Task: estimate the RPBE on r2SCAN+rVV10 geometries result for a ferroelectric Pca2_1 Hf0.5Zr0.5O2(001) film sandwiched between W(110) electrodes under short-circuit conditions (8 cation planes thick, ordered alloy, bcc W strained to fit the film, abrupt single-domain model, polarization counted from cubic fluorite, polarized from bottom to top, with one added H atom between cation planes 2 and 3 from the bottom, one per 79 Å², neutral cell) (remark: not checked against measurements).
Answer: formation energy of the added H, relative to H2 at 0 K, uncorrected 1.38 eV

Task: estimate the r2SCAN+rVV10 result for a shorted capacitor of wurtzite Al0.67Sc0.33N (0001) between Pt(111) electrodes (8 cation planes thick, ordered alloy with zigzag chains of the rarer cation, fcc Pt strained to fit the film, abrupt single-domain model, polarized from bottom to top, with one added H atom in the layer of cation plane 7 from the bottom, one per 55 Å², neutral cell) (remark: not checked against measurements).
Answer: formation energy of the added H, relative to H2 at 0 K, uncorrected 0.22 eV, defect-induced Bader electron gain of the bottom electrode's own atoms 0.06, number of electrons donated by the defect to the top electrode's own atoms (Bader analysis) 0.34 and Bader charge of the added H 0.36 e

Task: estimate the r2SCAN+rVV10 result for a ferroelectric Pca2_1 Hf0.5Zr0.5O2(001) film sandwiched between Mo(110) electrodes under short-circuit conditions (8 cation planes thick, ordered alloy, bcc Mo strained to fit the film, abrupt single-domain model, polarization counted from cubic fluorite, polarized from bottom to top, with one added H atom between cation planes 6 and 7 from the bottom, one per 79 Å², neutral cell) (remark: not checked against measurements; includes a change in the film far from the defect).
Answer: formation energy of the added H, relative to H2 at 0 K, uncorrected 1.17 eV